Compound  Space group  Case  Theory  Remark  Result
Rb2AgNbSe4  Fddd  H_i defect  the study of a defect (r2SCAN+rVV10, against HSE06's band edges)  -  defect's formation energy in mid-gap, under the growth that favours it 1.99 eV
ordered LaBr0.25Cl0.75  I4/mmm  -  r2SCAN+rVV10  -  density 6.05 g/cm³; cohesive energy 4.55 eV/atom; states at Fermi level 0.657 per eV per atom
Sc2Mg2N  P-3m1  -  r2SCAN  the magnetic order is undecided  largest atomic moment 0.15 μB; magnetisation 0.11 T; size of the spin polarisation at Fermi level 18 %; lead of parallel spins over the best other order 3 meV per magnetic atom
Ba4In2O  I41/amd  -  r2SCAN+rVV10  -  shear modulus 19 GPa; Young's modulus 48 GPa
ordered Cd0.8Zn0.2Te  I-4  neutral V_Cd defect, Cd-rich  r2SCAN+rVV10  -  formation energy 2.8 eV
Tm2TeO6  P42/mnm  -  HSE06  4f levels left out  calculated band gap 4.8 eV
AgCuZnSnS4  I-4  (101) surface plane  r2SCAN+rVV10  -  surface energy 0.6 J/m²
Zr2Ta3Ge4  P21/c  (10-2) surface plane  r2SCAN  -  surface energy 1.9 J/m²
Ga4SiC4  P63mc  -  the study of doping limits (r2SCAN, against HSE06's band edges)  -  n-type doping limit below the conduction-band bottom 1.16 eV; p-type doping limit above the valence-band top 1.06 eV; higher doping limit 1.16 eV
Cu6Cd3SnGe2S12  I-42m  -  r2SCAN  -  magnetic moment 0.0 μB per atom
potassium auride  Pm-3m  -  r2SCAN  -  magnetic moment 0.0 μB per atom
SrRuSi  P4/nmm  -  r2SCAN  -  mean energy of a set of vacancies 2.46 eV
CaZn16Be15Se32  I-4  -  B3LYP  -  formation energy -1.0 eV per atom
Mg8Al8PO8N7  P1  -  HSE06  -  formation energy -2.0 eV per atom
NbMo2O8  C2/m  -  r2SCAN+rVV10  the magnetic order is undecided  largest atomic moment 0.12 μB; magnetisation 0.03 T; size of the spin polarisation at Fermi level 20 %
Ag2Al2SeS3  C2  (110) surface  r2SCAN  -  surface energy 0.5 J/m²